First-principles data

1. GaN(0001) carrying 0.75 F per outermost Ga atom, with 5.7 N/nm² each replaced by 3 F, lateral cell area of 1.05 nm²: r2SCAN+rVV10 (remark: a rebuilt layer, which a real surface needn't reach; the polar slab has an unscreened field) no. of broken back bonds (whole cell) 3
2. F-covered Au(100) at a coverage of 11.9 F atoms/nm², starting from the clean surface, lateral cell area of 1.34 nm²: r2SCAN+rVV10 (remark: a rebuilt layer, which a real surface needn't reach) no. of broken back bonds (whole cell) 25
3. anatase TiO<sub>2</sub>(001) fluorinated with 4.7 terminal F nm⁻², plus 1.6 HF nm⁻² adsorbed, lateral cell area of 1.28 nm²: r2SCAN+rVV10 (remark: a rebuilt layer, which a real surface needn't reach) no. of broken back bonds (whole cell) 1
4. Ge(111), with one H on each top Ge atom, after adsorbing 1.6 HF per nm², 1.25 nm² cell: r2SCAN+rVV10 (remark: a rebuilt layer, which a real surface needn't reach) no. of broken back bonds (whole cell) 1
5. initially clean ZrN(100) after adsorption of 9.5 F atoms per nm², lateral cell area of 0.84 nm²: r2SCAN+rVV10 (remark: a rebuilt layer, which a real surface needn't reach; its electronic state is in doubt) no. of broken back bonds (whole cell) 5